DFT results

At the DFT-r2SCAN level, a P vacancy near the interface between Al2O3 and In-terminated InP(001) (2.0 Å into the InP from interface 1, the upper cation-terminated (001) face of InP against Al2O3) (remark: one site in one model; includes a wider rearrangement of the stack; the same calculation in HSE06 missed its lab check) shows a transition level above valence band of InP (+1/0) of 0.88 eV and a transition level above valence band of InP (0/-1) of 0.99 eV.